Computed values

monoclinic gallium oxide, Ti<sub>Ga</sub>-C<sub>O</sub>, charge 0, spin 1/2, on the Ga site with 6 O at a mean 2.00 Å and the O site with 3 Ga at a mean 1.87 Å, about Cs symmetry, nucleus: Ga with 4 O at 1.83 to 1.87 Å, 3.32 Å from the atom with the most spin, mean of 2 alike by HSE (remark: this charge is never the stable one; the isotropic part lacks core polarization) -> Fermi contact term for ⁶⁹Ga -7.62 MHz, ⁶⁹Ga anisotropic hyperfine parameter b (A∥ = a + 2b) 0.30 MHz
amorphous In-Ga-Zn oxide (In:Ga:Zn = 1:2:1), Ga atom (bonded to 4 O; 2.88 Å from the defect) at an O vacancy holding one H (charge +1; as H on metal; the missing O was bonded to 2 Ga and 1 Zn; nearest metals Ga at 1.7 Å, Zn at 2.2 Å, Ga at 2.9 Å, Ga at 3.0 Å and Zn at 3.3 Å) by HSE06 on r²SCAN geometries (remark: such values missed their lab check; a learned potential made the glass; includes a lasting rearrangement of the glass) -> ⁷¹Ga quadrupolar coupling constant C_Q -16.5 MHz
hydroxylated m-HfO<sub>2</sub>(-111) surface with terminal OH, bridging OH and H<sub>2</sub>O coverages of 2.3, 2.3 and 2.3 nm⁻², N atom (bonded to 2 H and C, and to Hf of the surface; donating an H bond to O) of intact adsorbed aniline, at a coverage of 0.76/nm² by r²SCAN ΔSCF on r²SCAN+rVV10 geometries (remark: not checked against measurements) -> ΔBE(N 1s) vs. N bonded to 2 H and C in C6H5NH2(g) -0.28 eV, initial-state part of the N 1s shift (relative to N bonded to 2 H and C in gaseous aniline) 1.10 eV, final-state (screening) part of the N 1s shift (relative to N bonded to 2 H and C in gaseous aniline) -1.38 eV
CH<sub>3</sub>CH<sub>2</sub>OH* → CH<sub>2</sub>CH<sub>2</sub>OH* + H* on Ru(0001) at a TMM precoverage of 2.9 nm⁻², 1.02 nm² cell, tmm: trimethylenemethane by r²SCAN+rVV10//rev-vdW-DF2 (remark: the same calculation in rev-vdW-DF2 missed its lab check on clean surfaces' barriers) -> forward barrier E<sub>a</sub>,fwd, referenced to the adsorbed reactant 1.08 eV, reverse barrier height, E<sub>b</sub>,rev, from products at infinite separation on the surface 0.96 eV, TS energy vs. gas-phase reactant 0.71 eV
amorphous multicomponent oxide with In, Ga and Zn cations in a mole ratio of 4:1:1, O atom (bonded to 4 In; 3.53 Å from the defect) at interstitial H (charge +1; as a hydroxyl; nearest metals In at 2.4 Å, In at 2.6 Å, In at 2.7 Å, Ga at 2.8 Å and Ga at 2.8 Å) by r²SCAN (remark: such values missed their lab check; a learned potential made the glass; includes a lasting rearrangement of the glass) -> NQCC C_Q for ¹⁷O -2.31 MHz, η (EFG) 0.47
initially adsorbate-free Mo(110) slab with N added at an areal density of 7.2 nm⁻², recoil ejection of MoN from the surface, recoil of 16.71 eV along the outward normal given to the entire MoN group with the ligands it shares with neighbours, 10 Mo–Mo, 1 Mo–N and 2 N–Mo bonds to the surface, Mo 1.01 Å beneath the top atom, cell area 0.84 nm², 0 K, one trajectory, leaving fragment counted as the kicked atoms and ligands that stayed on, excluding any that detached by r²SCAN molecular dynamics -> Δz(t = 92.17 fs) of the outgoing fragment 3.55 Å, Δz(t = 111.72 fs) of the outgoing fragment 4.06 Å, Δz(t = 132.5 fs) of the outgoing fragment 4.53 Å, Δz(t = 151.83 fs) of the outgoing fragment 5.00 Å
surface reaction OCHCH<sub>2</sub>CO(ads) + O(ads) → OCCH<sub>2</sub>CO(ads) + OH(ads) on Ir(100) by rev-vdW-DF2 (remark: this method missed its lab check) -> activation energy relative to the separately adsorbed reactants 0.59 eV
Ge(100)-(2×1) with the dangling bond of every dimer atom saturated by one H, O atom (in C4H10AlO; bonded to C and Al) of the adsorbed product of the step Ge-H* + AlMe2(OiPr) → Ge-AlMe(OiPr)* + CH4, at a coverage of 0.78/nm² by r²SCAN ΔSCF on r²SCAN+rVV10 geometries (remark: not checked against measurements; the product may have lower forms) -> O 1s CLS vs. the central O of C–O–Al in gaseous Me2AlOiPr -1.01 eV, initial-state part of the O 1s shift (relative to O bonded to C and Al in gaseous AlMe2(OiPr)) 0.53 eV, final-state (screening) part of the O 1s shift (relative to O bonded to C and Al in gaseous AlMe2(OiPr)) -1.54 eV
ZB indium phosphide, Si<sub>In</sub>-N<sub>P</sub>, charge +1, atom: N with 1 Si at 1.79 Å and 3 In at 2.39 Å, part of the defect by HSE06 ΔSCF on r²SCAN geometries (remark: such values missed their lab check; one k-point can split like atoms by about 0.3 eV) -> N 1s core-level binding energy shift relative to substitutional N on the P site in charge state 0 0.69 eV
low-cristobalite SiO<sub>2</sub>(101) (single-silanol coverage: 4.9 nm⁻²), band of the torsion of SeH bonded to Hf (one mode per cell) at the reacting site after the step O-HfCl3* + H2Se → O-HfCl2(SeH)* + HCl (earlier: HfCl4 binds at O-H and loses Cl as HCl), in-plane cell area of 1.6 nm² by GGA-PBEsol (remark: not checked against measurements; the product may have lower forms; less sure, as it couples to atoms that were held; rough, from few k-points) -> integrated IR absorption intensity per cell, summed over both in-plane polarisations 5.3 km/mol
the aqueous equilibrium [Cr(C3H2O4)(H2O)4]⁺ + C3H2O4²⁻ ⇌ [Cr(C3H2O4)2(H2O)2]⁻ + 2 H2O, ligand, in any protonation state: malonate by r²SCAN-D4/SMD//B3LYP-D4 with no outer waters (remark: the same calculation in ωB97M-V/SMD missed its lab check; the method's mean absolute error on like measurements is 10.1 log units) -> decadic logarithm of the complexation constant at 25 °C 21.1
amorphous multicomponent oxide with In, Ga and Zn cations in a mole ratio of 1:1:2, In atom (with a share of the trapped electrons; neighbours O at 2.11, 2.12 and 2.39 Å; nearest metal Zn at 2.68 Å; 1.38 Å from the defect) at an O vacancy with one H 4.8 Å away (charge -1; as H on metal; the missing O was bonded to 1 In and 2 Zn; the metals nearest to the vacant site are In at 1.4 Å, Zn at 2.0 Å, Zn at 2.5 Å, Zn at 3.1 Å and Zn at 3.3 Å) by r²SCAN (remark: a learned potential made the glass; metals trap two of the electrons, and in HSE06 such forms are almost never as stable as charge +1) -> number of s electrons gained within the atom's sphere on introducing the defect 0.20